r²SCAN with independent particles and HSE06's gap, where absorption reaches 1 per μm predicts that Cd1 Ge1 Te4 Tl2 (I-42m) (remark: 0.44 eV above the gap) has a photon energy at α = 1 × 10⁴ cm⁻¹ of 1.41 eV. r²SCAN with independent particles and HSE06's gap, where absorption reaches 1 per μm gives ordered Na0.75Li0.25GaSi2O6 (P2) (remark: by direct transitions alone, 0.21 eV above the indirect gap) a photon energy at α = 1 × 10⁴ cm⁻¹ of 6.62 eV. r²SCAN with independent particles and HSE06's gap, where absorption reaches 1 per μm predicts that O2 S1 Sc2 (P6_3/mmc) (remark: by direct transitions alone, 0.63 eV above the indirect gap) has a photon energy at α = 1 × 10⁴ cm⁻¹ of 3.81 eV. r²SCAN with independent particles and HSE06's gap, where absorption reaches 1 per μm predicts that H5 Mg1 Rb3 (I4/mcm) (remark: by direct transitions alone, 0.12 eV above the indirect gap) has a photon energy at α = 1 × 10⁴ cm⁻¹ of 4.16 eV. r²SCAN with independent particles and HSE06's gap, where absorption reaches 1 per μm predicts that Cs2Te2 (Pbam) (gap: HSE06, wavelength: 589, thickness: 500) (remark: by direct transitions alone, 0.43 eV above the indirect gap) has a photon energy at α = 1 × 10⁴ cm⁻¹ of 2.30 eV. r²SCAN+U with independent particles and r²SCAN+U's gap, where absorption reaches 1 per μm gives double perovskite Ba2MnMoO6 (Fm-3m) a photon energy at α = 1 × 10⁴ cm⁻¹ of 1.83 eV. r²SCAN with independent particles and HSE06's gap, where absorption reaches 1 per μm gives ilmenite-type CaSnO3 (remark: by direct transitions alone, 0.28 eV above the indirect gap) a photon energy at α = 1 × 10⁴ cm⁻¹ of 5.13 eV. r²SCAN with independent particles and HSE06's gap, where absorption reaches 1 per μm predicts that Ge1 In1 Te3 (P-31m) (remark: by direct transitions alone, 0.81 eV above the indirect gap) has a photon energy at α = 1 × 10⁴ cm⁻¹ of 1.48 eV. r²SCAN+U with independent particles and r²SCAN+U's gap, where absorption reaches 1 per μm predicts that Sc7V9O24 (P1) (remark: by direct transitions alone, 0.17 eV above the indirect gap) has a photon energy at α = 1 × 10⁴ cm⁻¹ of 1.21 eV. r²SCAN+U with independent particles and r²SCAN+U's gap, where absorption reaches 1 per μm gives Cu3 Mg2 O5 (Cmmm) (remark: by direct transitions alone, 0.46 eV above the indirect gap) a photon energy at α = 1 × 10⁴ cm⁻¹ of 1.74 eV. r²SCAN with independent particles and HSE06's gap, where absorption reaches 1 per μm predicts that Be1 Cu2 Si1 Te4 (I-42m) (remark: by direct transitions alone, 0.33 eV above the indirect gap) has a photon energy at α = 1 × 10⁴ cm⁻¹ of 1.16 eV. r²SCAN+U with independent particles and r²SCAN+U's gap, where absorption reaches 1 per μm predicts that K3 O8 V3 (P-3m1) (gap: own, wavelength: 589, thickness: 500) (remark: 0.76 eV above the gap) has a photon energy at α = 1 × 10⁴ cm⁻¹ of 2.17 eV. r²SCAN with independent particles and HSE06's gap, where absorption reaches 1 per μm predicts that Cu1 O6 V2 (P-1) (gap: HSE06, wavelength: 193, thickness: 500) (remark: by direct transitions alone, 0.35 eV above the indirect gap) has a photon energy at α = 1 × 10⁴ cm⁻¹ of 3.85 eV. r²SCAN with independent particles and HSE06's gap, where absorption reaches 1 per μm predicts that Ag2CdSiTe3S (P1) has a photon energy at α = 1 × 10⁴ cm⁻¹ of 1.96 eV. r²SCAN with independent particles and HSE06's gap, where absorption reaches 1 per μm predicts that Li2 O6 Te1 Ti1 (Pnn2) (remark: 0.40 eV above the gap) has a photon energy at α = 1 × 10⁴ cm⁻¹ of 4.73 eV. r²SCAN with independent particles and r²SCANh's gap, where absorption reaches 1 per μm gives ilmenite-type ZnTiO3 (gap: own, wavelength: 589, thickness: 500) (remark: by direct transitions alone, 0.12 eV above the indirect gap) a photon energy at α = 1 × 10⁴ cm⁻¹ of 4.58 eV. r²SCAN with independent particles and HSE06's gap, where absorption reaches 1 per μm predicts that N2 Ti1 Zn1 (Pna2_1) (remark: by direct transitions alone, 0.45 eV above the indirect gap) has a photon energy at α = 1 × 10⁴ cm⁻¹ of 4.04 eV. r²SCAN with independent particles and r²SCANh's gap, where absorption reaches 1 per μm gives Cd1 Cu2 Se4 Si1 (Pmn2_1) (gap: own, wavelength: 589, thickness: 500) a photon energy at α = 1 × 10⁴ cm⁻¹ of 1.64 eV. r²SCAN with independent particles and HSE06's gap, where absorption reaches 1 per μm predicts that Ge1 Hg1 Na2 Te4 (I-42m) (remark: by direct transitions alone, 0.13 eV above the indirect gap) has a photon energy at α = 1 × 10⁴ cm⁻¹ of 0.72 eV. r²SCAN with independent particles and HSE06's gap, where absorption reaches 1 per μm predicts that rutile TiO2 (P42/mnm) (remark: 0.49 eV above the gap) has a photon energy at α = 1 × 10⁴ cm⁻¹ of 3.93 eV. r²SCAN with independent particles and G0W0's gap, where absorption reaches 1 per μm predicts that Te1 Zn1 (gap: G0W0, wavelength: 589, thickness: 100) has a photon energy at α = 1 × 10⁴ cm⁻¹ of 2.65 eV. r²SCAN+U with independent particles and r²SCAN+U's gap, where absorption reaches 1 per μm gives NiAsO3 (P1) (remark: by direct transitions alone, 0.17 eV above the indirect gap) a photon energy at α = 1 × 10⁴ cm⁻¹ of 3.33 eV. r²SCAN with independent particles and r²SCANh's gap, where absorption reaches 1 per μm predicts that stannite Cu2CdSiTe4 (I-42m) (gap: own, wavelength: 1550, thickness: 500) has a photon energy at α = 1 × 10⁴ cm⁻¹ of 1.36 eV. r²SCAN with independent particles and HSE06's gap, where absorption reaches 1 per μm gives YInSe2 (R-3m) (remark: by direct transitions alone, 1.02 eV above the indirect gap) a photon energy at α = 1 × 10⁴ cm⁻¹ of 2.27 eV. r²SCAN with independent particles and HSE06's gap, where absorption reaches 1 per μm predicts that ordered Hf0.875Zr0.125O2 (P1) (gap: HSE06, wavelength: 532, thickness: 500) (remark: by direct transitions alone, 0.30 eV above the indirect gap) has a photon energy at α = 1 × 10⁴ cm⁻¹ of 6.21 eV. r²SCAN with independent particles and HSE06's gap, where absorption reaches 1 per μm predicts that CdP2 (Pna21) (remark: by direct transitions alone, 0.36 eV above the indirect gap) has a photon energy at α = 1 × 10⁴ cm⁻¹ of 2.48 eV. an independent-particle absorption spectrum (r²SCAN+rVV10, shifted to G0W0's gap) gives tetradymite-type Sb2Te2Se (R-3m) (remark: 0.36 eV above the gap) a photon energy at α = 1 × 10⁴ cm⁻¹ of 0.74 eV. r²SCAN with independent particles and HSE06's gap, where absorption reaches 1 per μm predicts that Sb2AsS2 (C2/m) (remark: by direct transitions alone, 0.28 eV above the indirect gap) has a photon energy at α = 1 × 10⁴ cm⁻¹ of 0.65 eV. r²SCAN+rVV10 with independent particles and HSE06's gap, where absorption reaches 1 per μm gives Li1 O6 Ta1 Te1 (R3) (remark: by direct transitions alone, 0.39 eV above the indirect gap) a photon energy at α = 1 × 10⁴ cm⁻¹ of 4.74 eV. r²SCAN+U with independent particles and r²SCAN+U's gap, where absorption reaches 1 per μm predicts that orthorhombic Ni3(AsO4)2 (remark: by direct transitions alone, 0.87 eV above the indirect gap) has a photon energy at α = 1 × 10⁴ cm⁻¹ of 3.87 eV. r²SCAN with independent particles and HSE06's gap, where absorption reaches 1 per μm predicts that Ag2 As1 Cu1 S4 (I-4) has a photon energy at α = 1 × 10⁴ cm⁻¹ of 1.57 eV. r²SCAN with independent particles and HSE06's gap, where absorption reaches 1 per μm predicts that Y2Hf2O5Se2 (I4/mmm) has a photon energy at α = 1 × 10⁴ cm⁻¹ of 3.11 eV.